Task: estimate the RPBE result for Co diffusion along the (10-13)[1-210] symmetric tilt grain boundary in hcp Ru (remark: the same calculation in r2SCAN missed its lab check).
Answer: energy of the substitutional Co above the most stable state of Co there 0.00 eV, energy of the pair of substitutional Co and a vacancy on Ru sites above the most stable state of Co there 1.86 eV and energy of the Co interstitial or interstitialcy above the most stable state of Co there 2.41 eV